Simulation summary

full-Heusler Co2FeSi, +0.75% biaxial strain in the (001) plane
functional: PBEsol+DMFT
maximum long-time d-shell magnetic moment in the paramagnetic phase: 2.519 Bohr magnetons
maximum short-time (τ = 0) d-shell moment: 2.724 Bohr magnetons

LaPbSOCl in #6
functional: DFT (LDA)
calculated bandgap: 2.23 eV

BaSrSbI in #160
functional: PET-OMat-S (machine-learned potential)
E_form: -1.41 eV per atom

MgZn2O3 in #139, at 1.5 GPa
functional: DFT-PBEsol
volume: 9.6 Å³/atom